Computed values

Q: What does r2SCAN+rVV10 give for Mg/Hf co-substituted wurtzite AlN with cation-site fractions of 8.33% Mg and 8.33% Hf ((0001) film at -3% biaxial strain, one quasi-random Al40Mg4Hf4N48 cell, lowest unconstrained path found for polarization reversal in 48 formula units)?
A: The saddle-point volume per cation site is 21.39 Å3, the saddle-point c/a ratio is 1.697 and the calculated band gap (at the transition state) is 2.69 eV.

Task: estimate the r2SCAN+rVV10 result for Ca/Ti co-substituted wurtzite Al0.75Sc0.25N with cation-site fractions of 8.33% Ca and 8.33% Ti (stress-free, one quasi-random Al28Sc12Ti4Ca4N48 cell, lowest unconstrained path found for polarization reversal in 48 formula units).
Answer: saddle-point volume per cation site 23.78 Å3, saddle-point c/a ratio 1.478 and calculated band gap (at the transition state) 2.07 eV

Task: estimate the r2SCAN+rVV10 result for non-polar orthorhombic (Pbcn) HfO2 with Y on 6.25% of the cation sites and compensating vacancies on 1.56% of the O sites, with the dopants filling adjacent cation planes in turn, normal to the polar phase's c axis (stress-free, Hf30Y2O63 cell).
Answer: average volume per cation 36.38 Å3

Q: What does r2SCAN+rVV10 give for non-polar orthorhombic (Pbcn) HfO2 with N on 3.12% of the anion sites and F on 3.12% of the anion sites (stress-free, Hf32O60N2F2 cell)?
A: The average volume per cation is 36.44 Å3.

Task: estimate the r2SCAN+rVV10 result for Li/Y co-substituted wurtzite ZnO with cation-site fractions of 8.33% Li and 8.33% Y (stress-free, one quasi-random Zn40Li4Y4O48 cell).
Answer: average volume per cation 23.97 Å3, c/a 1.567 and average internal parameter u 0.3904

Q: What does r2SCAN+rVV10 give for polar orthorhombic (Pca21) Hf0.5Zr0.5O2 with Ce on 12.5% of the cation sites ((001) film at 0% biaxial strain, one quasi-random Hf14Zr14Ce4O64 cell, uniform polarization reversal with oxygen crossing the cation planes, through Pbcm)?
A: The saddle-point volume per cation site is 33.71 Å3 and the calculated band gap (at the transition state) is 2.24 eV.

Task: estimate the r2SCAN+rVV10 result for wurtzite-type GaN with gadolinium substituted on 33.3% of the cation sites ((0001) film at -3% biaxial strain, one quasi-random Ga32Gd16N48 cell, lowest unconstrained path found for polarization reversal in 48 formula units) (remark: 4f levels left out).
Answer: saddle-point volume per cation site 27.05 Å3, saddle-point c/a ratio 1.735 and calculated band gap (at the transition state) 2.09 eV

Q: What does r2SCAN+rVV10 give for monoclinic ZrO2, space group P21/c, doped with aluminum (12.5% of cation sites) and containing 3.12% compensating oxygen vacancies (clamped to the polar phase's (001) plane at -2% biaxial strain, in its own lowest orientation, one quasi-random Zr28Al4O62 cell)?
A: The average volume per cation is 33.26 Å3 and the mean in-plane stress (tensile positive) is -5.2 GPa.